bare Co(0001) versus amorphous SiO2 with 4.1 OH per nm², initial uptake of HfCl4 after the inhibitor aniline (100 Pa; a layer with a one-molecule gap in each cell wherever it stays), precursor at 10 Pa | transition-state theory on r²SCAN+rVV10 (no better than guessing on published processes) (remark: this method missed its lab check on sticking probabilities; first steps on ideal surfaces, not a film's selectivity; one patch of a glass that a learned potential made; the slab has a lower form; this approach missed its lab check on selectivity; uptake on Co(0001) may be too high) | orders of magnitude by which uptake on Co(0001) is faster than on SiO2 at 150 °C 0.0 | orders of magnitude by which uptake on Co(0001) is faster than on SiO2 at 250 °C 0.0 | orders of magnitude by which uptake on Co(0001) is faster than on SiO2 at 350 °C 0.0